Sn6Si3C [I-4m2, No. 119], P = 1 GPa | r²SCAN | V/N 25.7 Å3/atom
CsHSb2MoO9 [P2_1/c, No. 14] | GGA-PBEsol | shear modulus (VRH average) 16.12 GPa | Hill Young's modulus EH 41.51 GPa | Poisson's ratio νH in the Hill approximation 0.288 | polycrystalline longitudinal elastic wave velocity vl 3.461 km/s | isotropic aggregate VS 1.889 km/s
Al4CoIr2 [P4/mmm, No. 123], at the lattice parameters of Cu2CoAl4 | MACE-MPA-0 (machine-learned potential) | bulk modulus B0 232 GPa
Y4Sb3S [Pmm2, No. 25], biaxially strained by +1.5% in the (100) plane, cell otherwise fixed | r²SCAN | nearest-neighbor distance averaged over all atoms 3.067 angstrom | shortest bond length from Y to its first coordination sphere 3.044 angstrom | longest Y bond length in the first coordination shell 3.166 angstrom